First-principles data

We ran transition-state theory on optB88-vdW//r²SCAN+rVV10 on the reaction Ru(EtCp)2 → C14H17Ru* + H* (by C-H scission; Ru(EtCp)2 = bis(ethylcyclopentadienyl)ruthenium) at a full inhibitor layer of hexamethyldisilazane (bound by SiMe3(NHSiMe3) → Si2C6H18N* + ½ H2; 1.9 per nm²), less one molecule per cell, on bare Ru(0001) (1.57 nm² cell, gas at 10 Pa) (remark: not checked against measurements; a higher saddle may lie on the way; assumes that the H is carried off; other bonds change too; with estimated vibrations) and found that its log10 of the net turnover frequency in s⁻¹ at 150 °C, neglecting competing reactions is 4.2, its log10 of the net turnover frequency in s⁻¹ at 250 °C, neglecting competing reactions is 4.1 and its log10 of the net turnover frequency in s⁻¹ at 350 °C, neglecting competing reactions is 4.1.
When the reaction Hf(NMe2)4 → C8H23HfN4* + H* (by C-H scission; Hf(NMe2)4 = tetrakis(dimethylamido)hafnium) at a full inhibitor layer of hexafluoroacetylacetone (enol) (bound by Hhfac → C5HO2F6* + ½ H2; 2.0 per nm²) on bare W(110) slab (1.48 nm² supercell, gas pressure 10 Pa) is calculated with transition-state theory on r²SCAN+rVV10 (remark: not checked against measurements; a product has no bond to the surface, and might desorb; assumes that the H is carried off; the inhibitors move aside, over an unknown barrier; with estimated vibrations), the log10 of the net turnover frequency in s⁻¹ at 150 °C, neglecting competing reactions is 1.5, the log10 of the net turnover frequency in s⁻¹ at 250 °C, neglecting competing reactions is -0.1 and the log10 of the net turnover frequency in s⁻¹ at 350 °C, neglecting competing reactions is -1.1.
We ran transition-state theory on r²SCAN+rVV10 on the reaction O-H* + Hf(MeCp)2Me(OMe) → O-Hf(MeCp)2(OMe)* + CH4 (Hf(MeCp)2Me(OMe) = methoxo(methyl)bis(methylcyclopentadienyl)hafnium) at a full inhibitor layer of aniline (bound by aniline + OH* → C6H6N* + H2O; 4.2 per nm²), less one molecule per cell, on a-HfO₂ with a surface OH coverage of 6.7 per nm² (1.19 nm² supercell, gas pressure 10 Pa) (remark: not checked against measurements; a surface atom is drawn up, over an unknown barrier; an unconfirmed saddle; one patch of a glass that a learned potential made; with estimated vibrations) and found that its log10 of the net turnover frequency in s⁻¹ at 150 °C, neglecting competing reactions is -23.5, its log10 of the net turnover frequency in s⁻¹ at 250 °C, neglecting competing reactions is -19.9 and its log10 of the net turnover frequency in s⁻¹ at 350 °C, neglecting competing reactions is -17.5.
We ran transition-state theory on rev-vdW-DF2//r²SCAN+rVV10 on the reaction MoO2Cl2 → MoO2Cl* + Cl* at a full inhibitor layer of hexafluoroacetylacetone (enol) (bound by Hhfac → C5HO2F6* + ½ H2; 2.6 per nm²) on bare Mo(110) slab (1.54 nm² supercell, gas pressure 10 Pa) (remark: not checked against measurements; from a constrained structure, not a true saddle; other bonds change too; the top may be a constrained point on the way into the layer; with estimated vibrations) and found that its log10 of the net turnover frequency in s⁻¹ at 250 °C, neglecting competing reactions is -20.4, its log10 of the net turnover frequency in s⁻¹ at 400 °C, neglecting competing reactions is -16.0 and its log10 of the net turnover frequency in s⁻¹ at 550 °C, neglecting competing reactions is -13.2.
When the reaction O-H* + Ru(cymene)(chd) → O-Ru(cymene)(chd·H)* (Ru(cymene)(chd) = (1,3-cyclohexadiene)(p-cymene)ruthenium) at a full inhibitor layer of bis(dimethylamino)dimethylsilane (bound by SiMe2(NMe2)2 + H* → SiC4H12N* + C2H7N; 2.1 per nm²), less one molecule per cell, on amorphous SiO2 with 4.1 OH per nm² (1.45 nm² cell, gas at 10 Pa) is calculated with transition-state theory on HSE06-D3(BJ)//r²SCAN+rVV10 (remark: not checked against measurements; one patch of a glass that a learned potential made; the product can fall back, so it assumes a further step that takes 1 s; the reference layer relaxed to a lower form; the slab has a lower form; with estimated vibrations), the log10 of the net turnover frequency in s⁻¹ at 150 °C, neglecting competing reactions is -14.8, the log10 of the net turnover frequency in s⁻¹ at 250 °C, neglecting competing reactions is -15.1 and the log10 of the net turnover frequency in s⁻¹ at 350 °C, neglecting competing reactions is -15.3.
We ran transition-state theory on optB88-vdW//r²SCAN+rVV10 on the reaction N-H* + RuCp2 → N-Ru(C5H5)* + CpH (RuCp2 = bis(cyclopentadienyl)ruthenium) at a full inhibitor layer of acetylacetone (enol) (bound by Hacac + NH2* → C5H7O2* + NH3; 3.4 per nm²), less one molecule per cell, on amorphous Si₃N₄ surface with 4.3 NH₂ nm⁻² and 4.3 NH nm⁻² (1.16 nm² supercell, gas pressure 10 Pa) (remark: not checked against measurements; its edge-sharing tetrahedra may be unusually reactive; one patch of a glass that a learned potential made; the slab has a lower form; with estimated vibrations) and found that its log10 of the net turnover frequency in s⁻¹ at 150 °C, neglecting competing reactions is -30.4, its log10 of the net turnover frequency in s⁻¹ at 250 °C, neglecting competing reactions is -24.7 and its log10 of the net turnover frequency in s⁻¹ at 350 °C, neglecting competing reactions is -20.8.
When the reaction O-H* + Hf(NMe2)4 → O-Hf(NMe2)3* + HNMe2 (Hf(NMe2)4 = tetrakis(dimethylamido)hafnium) at a full inhibitor layer of butanal (bound by butanal + H* → C4H9O*; 3.0 per nm²), less one molecule per cell, on hydroxylated m-ZrO₂(1̄11) surface (4.5 bridging OH/nm²) (1.33 nm² supercell, gas pressure 10 Pa) is calculated with transition-state theory on rev-vdW-DF2//r²SCAN+rVV10 (remark: not checked against measurements; an unconfirmed saddle; the separated products may be too high; with estimated vibrations), the log10 of the net turnover frequency in s⁻¹ at 150 °C, neglecting competing reactions is 3.3, the log10 of the net turnover frequency in s⁻¹ at 250 °C, neglecting competing reactions is 1.1 and the log10 of the net turnover frequency in s⁻¹ at 350 °C, neglecting competing reactions is -0.3.
When the reaction MoCl5 → MoCl4* + Cl* at a full inhibitor layer of aniline (bound by aniline + OH* → C6H6N* + H2O; 3.6 per nm²) on wurtzite CoO(0001) with 5.7 bridging OH per nm² (a model of cobalt's native oxide) (1.40 nm² cell, gas at 10 Pa) is calculated with transition-state theory on HSE06-D3(BJ)//r²SCAN+rVV10 (remark: not checked against measurements; from a constrained structure, not a true saddle; its electronic state is in doubt; other bonds change too; the adsorbed precursor is ionized, so this holds only at about one per cell; the product can fall back, so it assumes a further step that takes 1 s; the rate leaves out the wait in a deeper state, so may be far too fast; the top may be a constrained point on the way into the layer; with estimated vibrations), the log10 of the net turnover frequency in s⁻¹ at 250 °C, neglecting competing reactions is 4.1, the log10 of the net turnover frequency in s⁻¹ at 400 °C, neglecting competing reactions is 4.1 and the log10 of the net turnover frequency in s⁻¹ at 550 °C, neglecting competing reactions is 4.0.
We ran transition-state theory on optB88-vdW//r²SCAN+rVV10 on the reaction [C2H3O2]* + Zr(NMe2)4 → NMe2* + [C2H3O2]Zr(NMe2)3* (Zr(NMe2)4 = tetrakis(dimethylamido)zirconium) at a full inhibitor layer of acetic acid (bound by AcOH → C2H3O2* + ½ H2; 5.6 per nm²) on bare TiN(100) (1.78 nm² cell, gas at 10 Pa) (remark: not checked against measurements; a higher saddle may lie on the way; an unconfirmed saddle; its electronic state is in doubt; the product can fall back, so it assumes a further step that takes 1 s; with estimated vibrations) and found that its log10 of the net turnover frequency in s⁻¹ at 150 °C, neglecting competing reactions is -25.1, its log10 of the net turnover frequency in s⁻¹ at 250 °C, neglecting competing reactions is -22.9 and its log10 of the net turnover frequency in s⁻¹ at 350 °C, neglecting competing reactions is -22.5.
We ran transition-state theory on ωB97M-V//r²SCAN+rVV10 on the reaction O-H* + GeH4 → O-GeH3* + H2 on a-Al₂O₃ with a surface OH coverage of 7.2 per nm² (1.11 nm² supercell, gas pressure 10 Pa) (remark: r2SCAN+rVV10 missed its lab check on sticking probabilities; a higher saddle may lie on the way; a lower path may exist; includes a surface proton's move; one patch of a glass that a learned potential made; other bonds change too; the slab has a lower form) and found that its log10 of the net turnover frequency in s⁻¹ at 150 °C, neglecting competing reactions is -16.6, its log10 of the net turnover frequency in s⁻¹ at 250 °C, neglecting competing reactions is -13.4, its log10 of the net turnover frequency in s⁻¹ at 350 °C, neglecting competing reactions is -11.1 and its log10 of the net turnover frequency in s⁻¹ at 450 °C, neglecting competing reactions is -9.5.
We ran transition-state theory on optB88-vdW//r²SCAN+rVV10 on the reaction O-H* + Ru(tmm)(CO)3 → O-Ru(CO)3(tmm·H)* (Ru(tmm)(CO)3 = tricarbonyl(trimethylenemethane)ruthenium) at a full inhibitor layer of butylphosphonic acid (bound by BuPO3H2 + OH* → PC4H10O3* + H2O; 1.4 per nm²), less one molecule per cell, on amorphous WO₃ with 4.1 OH/nm² (model of the native oxide on W) (1.46 nm² supercell, gas pressure 10 Pa) (remark: not checked against measurements; from a constrained structure, not a true saddle; one patch of a glass that a learned potential made; the product can fall back, so it assumes a further step that takes 1 s; with estimated vibrations) and found that its log10 of the net turnover frequency in s⁻¹ at 150 °C, neglecting competing reactions is 2.4, its log10 of the net turnover frequency in s⁻¹ at 250 °C, neglecting competing reactions is -0.3 and its log10 of the net turnover frequency in s⁻¹ at 350 °C, neglecting competing reactions is -2.4.
We ran transition-state theory on r²SCAN+rVV10 on the reaction O-H* + Hf(NMe2)4 → O-Hf(NMe2)3* + HNMe2 (Hf(NMe2)4 = tetrakis(dimethylamido)hafnium) at a full inhibitor layer of butylphosphonic acid (bound by BuPO3H2 + OH* → PC4H10O3* + H2O; 3.4 per nm²), less one molecule per cell, on amorphous TiO2 with 4.1 OH per nm² (1.46 nm² cell, gas at 10 Pa) (remark: not checked against measurements; an unconfirmed saddle; one patch of a glass that a learned potential made; the reference layer relaxed to a lower form; the separated products may be too high; with estimated vibrations) and found that its log10 of the net turnover frequency in s⁻¹ at 150 °C, neglecting competing reactions is -12.4, its log10 of the net turnover frequency in s⁻¹ at 250 °C, neglecting competing reactions is -10.3 and its log10 of the net turnover frequency in s⁻¹ at 350 °C, neglecting competing reactions is -8.9.